compound & space group & system & functional & remark & result \\
\hline
α-aluminum oxide & R$\bar{3}$c & lanthanum-zinc pair ($\mathrm{La_{Al}}$–$\mathrm{Zn_{Al}}$), charge -1, atom: Zn with 6 O at 1.91 to 2.27 Å, part of the defect & PBEsol ΔSCF on r2SCAN geometries & such values missed their lab check, which had only other elements & ΔE$_B$(Zn 2p) relative to Zn_Al (q = -1) 0.12 eV \\
CH$_3$OH* dissociation to CH$_3$* + OH* on Ru(0001) with 2.5 acac/nm² preadsorbed & - & 1.59 nm² cell, acac: acetylacetonate & RPBE//rev-vdW-DF2 & not checked against measurements & energy change of the surface reaction, each species adsorbed on its own -0.82 eV \\